DFT results

substitutional aluminum at the Hf site in the 180° polarization domain wall lying on (010) in Pca2_1 Hf0.5Zr0.5O2, with the tetragonal pattern reversed and the polar layers in register, which is locally Pbca, cations ordered in planes that alternate along c, charge -1, defect at (0, 0, 0) of the non-polar parent's cell, one defect per 53 Å² of wall by HSE06 on r2SCAN+rVV10 geometries (remark: not checked against measurements; uncorrected for its images' field, which can attract the wall) => defect–domain-wall binding energy (positive = attractive) 0.002 eV, absolute energy difference between the two domains 0.020 eV